At the TASK level, an O vacancy near the interface of amorphous HfO2 on amorphous InGaZn4O7 (2.9 Å into the amorphous InGaZn4O7 from interface 2, at a site bonded to 1 Ga + 3 Zn) (remark: one site in one model; shallow levels aren't counted; a lower structure may be missing) shows a stable charge across the gap of amorphous InGaZn4O7 of 2 e.
According to DFT (r2SCAN), tin on the zinc site near the interface of a-Al2O3 on a-InGaZn4O7 (z = 6.8 Å into amorphous InGaZn4O7, with z = 0 at interface 1) (remark: one site in one model; shallow levels aren't counted) has a stable charge across the gap of amorphous InGaZn4O7 of 2 e.